Computed values

formula	symmetry	system	method	result
cubic silver tetracyanoborate (AgBC₄N₄)	P4̄3m	+1.6% (001) biaxial strain, out-of-plane dimension fixed	HSE12	strong optical absorption onset E_onset at 10 μm⁻¹ 6.704 eV; reflectance R at λ = 589 nm 4.541 %; n at 589 nm 1.542; optical constant k at λ = 589 nm 0.000; n at 193 nm 1.934; optical constant k at λ = 193 nm 0.000
tetragonal PtTi₄Al₅	P4/m	uniaxial strain ∥ [001]: +2.4%	HSE06	calculated bandgap energy 0.0 eV